First-principles data

At the r2SCAN+rVV10 level, a surface O atom (bonded to Ru, and to W of the adsorbate; 0.9 Å above the adsorbate-free surface's top heavy atom) beside the adsorbed product of the step WF6 → WF5* + F* on Ru(0001), with a quarter layer of O in hcp hollows (2×2) (coverage 0.99 per nm²) (remark: the product may have lower forms) shows a bonded O–Ru distance of 2.03 Å and a r(O_surf–W_ads) of 1.77 Å.